Crystal  Symmetry  Method  Result
Nb7Ta5  Cmmm, #65  r2SCAN-L  electronic DOS in a window of about ±0.4 eV centered on the Fermi energy 1.403 states/eV per atom
TiZrHfTe4Se2  Cm, #8  rev-vdW-DF2  electronic DOS in a window of about ±0.4 eV centered on the Fermi energy 0.359 states/eV per atom; ΔH_mix relative to HfZrTiTe6 (Cm) and HfZrTiSe6 (Cm) -1.520 meV atom⁻¹